Calculations on Pt4GeSi [P-6m2] (constrained to the Ru4GeSi lattice) with AM05 yield a density of states within about 0.2 eV of the Fermi level of 0.515 states/eV per atom.
With PBE, we obtain for Pd3Au3Sn2 [R-3m] a density of states within about 0.2 eV of the Fermi level of 0.406 states/eV per atom.
With PBEsol, we obtain for Cr3Se4 [C2/m] (constrained to the Ni3Se4 lattice) a density of states within about 0.2 eV of the Fermi level of 0.649 states/eV per atom, a spin polarisation near the Fermi level of -13.17 % and a largest spin moment on one atom of 2.396 μB.
With PBEsol, we obtain for NbOTe [Cmmm] a density of states within about 0.2 eV of the Fermi level of 0.729 states/eV per atom.
Calculations on Ta3Ti2C5 [C2/m] (+1.5% [010] uniaxial strain, lateral dimensions fixed) with PBEsol yield a density of states within about 0.2 eV of the Fermi level of 0.302 states/eV per atom, an energy relative to the unstrained cell of 4.657 meV/atom and a uniaxial stress, positive in tension of 10.00 GPa.
Calculations on Li2Zn2AlSb [R3m] (uniaxial [0001] strain of +2%) with LDA yield a density of states within about 0.2 eV of the Fermi level of 0.283 states/eV per atom, an energy relative to the unstrained cell of 1.642 meV/atom and a uniaxial stress, positive in tension of 1.769 GPa.
With optB88-vdW, we obtain for PtSSe [C2/m] (remark: doubtful) a density of states within about 0.2 eV of the Fermi level of 0.125 states/eV per atom.
Calculations on VCoB2 [I-4m2] with LDA yield a density of states within about 0.2 eV of the Fermi level of 0.495 states/eV per atom.
With PBEsol, we obtain for TaReS2Se2 [P-6m2] a density of states within about 0.2 eV of the Fermi level of 0.770 states/eV per atom.
With LDA, we obtain for TiCrN2 [P4/mmm] a density of states within about 0.2 eV of the Fermi level of 0.532 states/eV per atom, a mean Fermi velocity of 4.087 10⁵ m/s, a spin polarisation near the Fermi level of 25.60 % and a largest spin moment on one atom of 2.007 μB.
With LDA, we obtain for Rb3Sr [Pm-3m] a density of states within about 0.2 eV of the Fermi level of 1.105 states/eV per atom and a mean Fermi velocity of 4.475 10⁵ m/s.
With PW91, we obtain for HfTa2C3 [Immm] ((001) in-plane biaxial strain of -1.5%) a density of states within about 0.2 eV of the Fermi level of 0.282 states/eV per atom, an energy relative to the unstrained cell of 11.04 meV/atom and a mean in-plane stress, positive in tension of -10.24 GPa.